Calculated properties

| compound | functional | remark | acid dissociation constant (pKa) at 25 °C | standard reaction Gibbs energy at 25 °C [kJ/mol] |
|---|---|---|---|---|
| aqueous equilibrium [Hf(H2O)8]⁴⁺ ⇌ [Hf(OH)(H2O)7]³⁺ + H⁺ | ωB97M-V/SMD//B3LYP-D4 with 12 explicit outer waters | this method missed its lab check; the method's mean absolute error on like measurements is 1.6 log units | 1.2 | 6.9 |